Calculated properties

When the (101) surface of Mg4ZrAg5 [P4/mmm] (12.4 Å film) is calculated with r2SCAN meta-GGA (remark: doubtful), the DOS within ~0.2 eV of EF is 0.444 states/eV per atom.
When the (110) surface plane of La₃Ag₂Zn [P4/mmm] (5.3 Å slab) is calculated with vdW-DF2, the DOS within ~0.2 eV of EF is 1.786 states/eV per atom.
We ran DFT (PBEsol) on the (101) surface plane of Ba₅Ca [P4/mmm] (13.7 Å slab) and found that its DOS within ~0.2 eV of EF is 1.589 states/eV per atom.
We ran r2SCAN meta-GGA on the (101̄1) surface plane of V₂Pd₂C [R3̄m] (9.8 Å slab) and found that its DOS within ~0.2 eV of EF is 0.806 states/eV per atom.
We ran HSE06 hybrid DFT on the (101̄0) surface plane of Au₂Cu [P6̄2m] (19.5 Å slab) and found that its DOS within ~0.2 eV of EF is 0.227 states/eV per atom.
When the (111) surface plane of Pd₆Zn₂B [Fm3̄m] (13.7 Å slab) is calculated with r2SCAN+D3(BJ)-ATM, the DOS within ~0.2 eV of EF is 0.221 states/eV per atom.
When the (110) surface plane of RhAuCu₂ [P4/mmm] (3.9 Å slab) is calculated with rVV10, the DOS within ~0.2 eV of EF is 1.452 states/eV per atom.
When the (110) surface plane of Co₄Pt₅Ni [P4/mmm] (5.7 Å slab) is calculated with DFT (PBEsol), the DOS within ~0.2 eV of EF is 1.613 states/eV per atom, the spin polarisation in the vicinity of the Fermi level is -56.12 % and the largest atomic spin magnetic moment is 2.068 μ_B.
We ran DFT (PBEsol) on the (110) surface of CoPd4Al5 [P4/mmm] (4.2 Å film) and found that its DOS within ~0.2 eV of EF is 0.544 states/eV per atom and its largest atomic spin magnetic moment is 0.000 μ_B.
When HfPo [Fm3̄m] is calculated with DFT (PBEsol), the DOS within ~0.2 eV of EF is 1.054 states/eV per atom and the Fermi-surface average of vF is 5.250 10⁵ m/s.
We ran HSE12 on the (001) surface plane of W₂Mo₈Cr [C2/m] (13.4 Å slab) and found that its DOS within ~0.2 eV of EF is 0.466 states/eV per atom.
When Y₂PTe [P6₃/mmc] is calculated with r2SCAN+SOC, the DOS within ~0.2 eV of EF is 0.426 states/eV per atom.
When the (101̄0) surface plane of Nb₂CoAl₃ [P6₃/mmc] (13.3 Å slab) is calculated with WC, the DOS within ~0.2 eV of EF is 0.644 states/eV per atom.
We ran r2SCAN meta-GGA on the (101) surface plane of HfV₂Ga₄ [I4/mmm] (4.0 Å slab) and found that its DOS within ~0.2 eV of EF is 0.947 states/eV per atom.
When TaNb₂ [I4/mmm] is calculated with DFT (PBEsol), the DOS within ~0.2 eV of EF is 1.438 states/eV per atom and the Fermi-surface average of vF is 4.701 10⁵ m/s.
When the (11-20) surface of NbPtGe [P-6m2] (6.5 Å film) is calculated with HSE06 hybrid DFT, the DOS within ~0.2 eV of EF is 0.592 states/eV per atom.
When the (001) surface plane of SrNi₄P₂ [P4₂/mnm] (7.0 Å slab) is calculated with r2SCAN+rVV10, the DOS within ~0.2 eV of EF is 0.914 states/eV per atom.
When an atomically thin sheet of Nb₂Se₃ [P3m1] (layer count 2) is calculated with optB88-vdW, the DOS within ~0.2 eV of EF is 0.497 states/eV per atom.
When the (112̄0) surface plane of SrY₂S₃ [P3̄m1] (7.9 Å slab) is calculated with DFT (PBEsol), the DOS within ~0.2 eV of EF is 0.544 states/eV per atom.
When the (110) surface plane of Mg₂HfZn₃ [P4/mmm] (8.9 Å slab) is calculated with r2SCAN+D3(BJ)-ATM+SOC, the DOS within ~0.2 eV of EF is 0.456 states/eV per atom.
We ran rVV10 on TiCoAgAl [P4mm] and found that its DOS within ~0.2 eV of EF is 0.928 states/eV per atom and its Fermi-surface average of vF is 2.379 10⁵ m/s.
When the (111) surface of Sc2Ni6B [Fm-3m] (4.3 Å film) is calculated with DFT-LDA, the DOS within ~0.2 eV of EF is 0.419 states/eV per atom.
When the (101̄0) surface plane of MoPd₂Au₂ [P3̄m1] (7.2 Å slab) is calculated with vdW-DF3-opt2, the DOS within ~0.2 eV of EF is 0.789 states/eV per atom.
We ran TASK on a sheet of TiHfTaSe6 [Cm] (1 layer) and found that its DOS within ~0.2 eV of EF is 0.380 states/eV per atom.